| Formula | Method | Remark | Result |
|---|---|---|---|
| a single Cr adatom at an A step (with a square microfacet) of Rh(111) | PBEsol | - | distance to the nearest Rh atom (at the step's foot) 2.40 Å; Bader charge (at the step's foot) 0.78 e; magnitude of its Hirshfeld spin moment (at the step's foot) 2.78 μB |
| a single Co adatom on two layers of pseudomorphic Rh on Ir(111) | PBEsol | the added element's arrangement is assumed | distance to the nearest Rh atom (at its lowest site) 2.32 Å; height above the clean surface's outermost atom (at its lowest site) 1.63 Å; Bader charge (at its lowest site) 0.31 e; magnitude of its Hirshfeld spin moment (at its lowest site) 2.19 μB; energy in the hcp hollow less that in the fcc hollow -0.140 eV |